DFT results

WRu2Pt in Amm2, -1% biaxial strain in the (001) plane
functional: DFT (r2SCAN)
density of states within about 0.2 eV of the Fermi level: 0.692 states/eV per atom
energy relative to the unstrained cell: 4.513 meV/atom
mean in-plane stress, positive in tension: -5.019 GPa

silver sulfide Ag2S3 in No. 166, at p = 7.5 GPa
functional: r2SCAN+D4
density of states within about 0.2 eV of the Fermi level: 0.391 states/eV per atom

Fe-Ir-Ga compound FeIr2Ga3 in No. 123
functional: DFT (PBEsol)
density of states within about 0.2 eV of the Fermi level: 0.417 states/eV per atom
shear modulus (Hill average): 99.44 GPa
Young's modulus (Hill average): 261.0 GPa
elastic constant C11: 365.4 GPa
elastic constant C12: 162.9 GPa
elastic constant C13: 168.0 GPa

epsilon-InAu3, +0.75% biaxial strain parallel to (001)
functional: DFT (r2SCAN)
density of states within about 0.2 eV of the Fermi level: 0.302 states/eV per atom
mean in-plane stress, positive in tension: 0.945 GPa

A15 PtV3, -3% uniaxial strain parallel to [111]
functional: hybrid DFT (HSE06)
density of states within about 0.2 eV of the Fermi level: 0.894 states/eV per atom

Sc-Ru-Ga-In compound Sc2Ru4GaIn in No. 123
functional: vdW-DF2
density of states within about 0.2 eV of the Fermi level: 1.262 states/eV per atom

Ti-W-Ni compound Ti2W3Ni in No. 5
functional: DFT (PBEsol)
density of states within about 0.2 eV of the Fermi level: 0.962 states/eV per atom

La-Pt-Cu-In compound La3Pt2CuIn3 in No. 189, [0001]–[1-100] shear strain: +1.5%
functional: DFT (r2SCAN)
density of states within about 0.2 eV of the Fermi level: 0.567 states/eV per atom
energy relative to the unstrained cell: 0.779 meV/atom
shear stress: 0.705 GPa

YScGa6 in P4/mmm
functional: DFT-LDA
density of states within about 0.2 eV of the Fermi level: 0.384 states/eV per atom

Fe2YLaCSi2 in No. 8
functional: WC
density of states within about 0.2 eV of the Fermi level: 0.449 states/eV per atom

ZrNbTiS3Se3 in No. 146
functional: vdW-DF-C09
density of states within about 0.2 eV of the Fermi level: 0.493 states/eV per atom

Sn2SiC in R3m
functional: r2SCAN+SOC
remark: doubtful
density of states within about 0.2 eV of the Fermi level: 0.300 states/eV per atom

titanium cobalt iridium silicide TiCo2IrSi5 in No. 156, +0.5% biaxial strain parallel to (0001)
functional: DFT (PBEsol)
density of states within about 0.2 eV of the Fermi level: 0.535 states/eV per atom
energy relative to the unstrained cell: 0.439 meV/atom
mean in-plane stress, positive in tension: 1.183 GPa

Fe3Ni in P63/mmc, at 8 GPa
functional: MS0
density of states within about 0.2 eV of the Fermi level: 1.031 states/eV per atom
spin polarisation near the Fermi level: -58.23 %
largest spin moment on one atom: 2.534 μB

Ba-Au-Zn-Ga compound Ba2Au4Zn3Ga in No. 115, +3% biaxial strain parallel to (001)
functional: DFT (r2SCAN)
density of states within about 0.2 eV of the Fermi level: 0.361 states/eV per atom
mean in-plane stress, positive in tension: 1.985 GPa

Fe3Ni2 in P4/mmm, +1.6% uniaxial strain along [100], other dimensions held
functional: DFT (PBEsol)
density of states within about 0.2 eV of the Fermi level: 0.712 states/eV per atom
spin polarisation near the Fermi level: -17.45 %
largest spin moment on one atom: 2.561 μB
energy relative to the unstrained cell: 3.417 meV/atom
uniaxial stress, positive in tension: 5.736 GPa
measured: unstrained Fe0.6Ni0.4 (alloy, Fm-3m): ordered moment = 2.44 μB (polycrystal, for Fe, 298 K, disordered, neutron scattering)